| Crystal | Case | Method | Remark | Order of magnitude, log10(k/s⁻¹), of the forward rate with zero-point vibrational energy correction at 125 °C | Order of magnitude, log10(k/s⁻¹), of the forward rate with zero-point vibrational energy correction at 400 °C |
|---|---|---|---|---|---|
| Si dangling bond back-bonded to three O atoms near the Si(001)/SiO2 interface, model 2 | 2.6 Å into the amorphous SiO2 from interface 1, total charge 0, reaction: Si• + H2 → Si-H + H | r²SCAN + transition-state theory with a kT/h prefactor | one path at one site in one model; the reactants have a lower arrangement; the same calculation in HSE06 missed its lab check | 9.4 | 11.1 |